[DFT-LDA] Ga3In3P5As (P3m1), neutral point defect V(In) (next to 4 P), 36-site supercell, all Δμ = 0 relative to the elemental phases (remark: doubtful: it includes the strain energy of another functional's geometry): formation energy E_f = 4.14 eV
[PBE+D3(BJ)] ordered Zr0.5Ti0.5Se2 (P2/m), two-dimensional (2D) nanosheet, 2-layer stack: work function = 5.34 eV
[DFT (PBEsol)] Ti (Fm-3m): a-axis length = 4.054 Å; vs measured: Ti (fcc, Fm-3m): a = 4.02 Å (film, nanostructure, nanocrystalline, initial growth stage, ion-beam sputtered)
[DFT (PBEsol)] Mo2N (R-3m), (10-11) surface, 4.9 Å slab: density of states within about 0.2 eV of the Fermi energy = 0.666 states/eV per atom
[DFT (PBEsol)] zinc-blende CuCl, (110) surface, 11.2 Å slab: electron affinity χ = 3.94 eV
[DFT (PBEsol)] CaAl2Si2 (P-3m1), (11-20) surface, 8.3 Å film: electron affinity χ = 3.57 eV
[DFT (PBEsol)] SnGe3Si2N8 (R3m), neutral point defect Sn(Si) (4-fold site), 28-site supercell, all Δμ = 0 relative to the elemental phases: formation energy E_f = 2.30 eV
[PET-MAD-S 1.6 (machine-learned potential)] PtSn2S4Se2 (P-3m1), neutral point defect Pt(Sn), 36-site supercell, all Δμ = 0 relative to the elemental phases (remark: doubtful: it includes the strain energy of another functional's geometry): formation energy E_f = -0.17 eV